DFT results

Task: estimate the LAK on r2SCAN geometries result for an In atom (bonded to 6 O; 3.04 Å from the defect) at an O vacancy holding two H (charge 0; as two H on metals; the missing O was bonded to 1 In, 1 Ga and 2 Zn; nearest metals Ga at 1.9 Å, Zn at 2.1 Å, Zn at 3.1 Å, In at 3.3 Å and In at 3.4 Å) in a-InGaZnO4 (cooling rate 270 K/ps) (remark: such values missed their lab check, which had only other elements; a learned potential made the glass; includes a lasting rearrangement of the glass).
Answer: quadrupole coupling constant C_Q of ¹¹⁵In 102 MHz